compound & case & method & remark & C 1s XPS binding energy referred to the vacuum level of the surface before adsorption and calibrated to a single measured peak [eV] \\
\hline
amorphous SiO2 with 4.1 Si-CH3 per nm² & C atom (in a molecule with no bond to the surface; bonded to 2 O and C) of intact adsorbed CF3COOH, coverage 0.69 per nm² & r2SCAN ΔSCF on r2SCAN+rVV10 geometries & its lab check passed, but had no case like this; one small patch, and a learned potential made the glass; less sure, as electrons probably drifted into a level that the hole pulls down & 294.78 \\